Within LDA, Cs₂CuBrCl₆(100) surface (I4/mmm, No. 139) (11.2 Å thick film) is found to have an electron affinity (EA) of 6.31 eV.
SrPdAg₄ (P-6m2, No. 187) was studied in HSE06, where its DOS near EF (about ±0.4 eV) equals 0.246 states/eV per atom.
YInGaN₃ (P2₁, No. 4) was studied in PBEsol, where its mean atomic volume equals 14.5 A^3/atom.
Within MACE-MPA-0 (machine-learned potential), SrAg4Zn (P-6m2) is found to have a B0 of 52 GPa.